Calculated properties

DFT-r2SCAN predicts that CaZrS3 (calcium zirconium sulfide) (space group Pnma) has a modulus of the zirconium nuclear quadrupole coupling e²Qq/h of 17.2 MHz and a highest nuclear quadrupole resonance frequency of zirconium of 5.05 MHz. r2SCAN+rVV10 predicts that Rb2Ag2TiSe4 (space group C222) has a modulus of the titanium nuclear quadrupole coupling e²Qq/h of 7.64 MHz, a highest nuclear quadrupole resonance frequency of titanium of 1.64 MHz, a Se-site V_zz of 9.38 ×10²¹ V/m² and a Se-site field-gradient asymmetry parameter of 0.72. r2SCAN+rVV10 predicts that FrKNaBi (space group P-3m1) has a modulus of the bismuth nuclear quadrupole coupling e²Qq/h of 2.38 MHz and a highest nuclear quadrupole resonance frequency of bismuth of 0.397 MHz. DFT-r2SCAN gives BaCuP (space group P2_13) a modulus of the copper nuclear quadrupole coupling e²Qq/h of 61.1 MHz, a highest nuclear quadrupole resonance frequency of copper of 30.6 MHz, a P-site V_zz of -4.18 ×10²¹ V/m² and a P-site field-gradient asymmetry parameter of 0.00. DFT-r2SCAN gives CoInTiS3 (space group P2_1/m) a modulus of the indium nuclear quadrupole coupling e²Qq/h of 124 MHz, a highest nuclear quadrupole resonance frequency of indium of 19.1 MHz, a Ti-site V_zz of -2.00 ×10²¹ V/m², a Ti-site field-gradient asymmetry parameter of 0.24, a modulus of the titanium nuclear quadrupole coupling e²Qq/h of 12.0 MHz and a highest nuclear quadrupole resonance frequency of titanium of 2.55 MHz. DFT-r2SCAN gives VGaAl (space group I4/mmm) a modulus of the gallium nuclear quadrupole coupling e²Qq/h of 22.0 MHz, a highest nuclear quadrupole resonance frequency of gallium of 11.0 MHz, an Al-site V_zz of -2.21 ×10²¹ V/m², an Al-site field-gradient asymmetry parameter of 0.00, a modulus of the aluminum nuclear quadrupole coupling e²Qq/h of 7.83 MHz and a highest nuclear quadrupole resonance frequency of aluminum of 2.35 MHz. DFT-r2SCAN predicts that Hf2NbRu3 (space group P4/mmm) has a modulus of the niobium nuclear quadrupole coupling e²Qq/h of 4.51 MHz and a highest nuclear quadrupole resonance frequency of niobium of 0.752 MHz. r2SCAN+rVV10 gives Tl2GeOS2 (space group P-1) a modulus of the oxygen nuclear quadrupole coupling e²Qq/h of 5.48 MHz and a highest nuclear quadrupole resonance frequency of oxygen of 1.46 MHz.